First-principles data

Calculations on the (010) face of sinoite (disilicon dinitride oxide) (thickness t = 5.5 Å) with DFT (LDA) yield an ionization energy of 6.59 eV.

Calculations on the Ga3PAs2(100) surface (space group No. 119) (thickness t = 5.9 Å) with MACE-MPA-0 (machine-learned potential) yield a surface energy of 0.62 J/m².

Calculations on ordered ZnIn0.5Ga0.5AlO4 (space group No. 12) with DFT (PBEsol) (remark: doubtful) yield a hole mass (harmonic mean over directions) of 2.057 m_e.

With DFT (LDA), we obtain for the Al3PAsSb(010) surface (space group No. 8) (thickness t = 4.1 Å) an electron affinity of 3.99 eV.

Calculations on the (11-20) surface of InGaAs2 (space group P3m1) (4.1 Å film) with DFT (LDA) yield an ionization energy of 5.64 eV.

Calculations on YBe2N2Br (space group No. 187) with LAK (remark: doubtful) yield a density of states within about 0.4 eV of the Fermi level of 0.194 states/eV per atom.

Calculations on the Al3PAs2(11-20) surface (space group No. 156) (thickness t = 8.0 Å) with SCAN yield a calculated smallest direct gap of 1.700 eV.

With r2SCAN+rVV10, we obtain for As substituting for C (next to 3 Mo and 1 Si) in MoSiC2 (space group No. 186) (1/16 substitution) (remark: doubtful: it includes the strain energy of another functional's geometry) a substitution energy of -0.43 eV.

Calculations on a sheet of Sn3GeS8 (space group P2/m) (2 layers) with r2SCAN+D3(BJ) yield an ionization energy of 6.91 eV.

Calculations on ordered In0.5GaAl0.5O3 (space group No. 146) with MACE-MPA-0 (machine-learned potential) yield a shear modulus (Hill average) of 82.63 GPa, a Young's modulus (Hill average) of 215.9 GPa, an elastic constant C11 of 332.0 GPa, an elastic constant C12 of 152.4 GPa, an elastic constant C13 of 108.4 GPa and an elastic constant C33 of 285.4 GPa.

Calculations on RuIrO4 (space group P-421m) with DFT (r2SCAN) yield a density of states within about 0.4 eV of the Fermi level of 0.460 states/eV per atom.

With HSE06@PBE, we obtain for the (0001) surface of SiGe (space group P63/mmc) (12.8 Å film, hydrogen-capped) an electron affinity of 3.32 eV.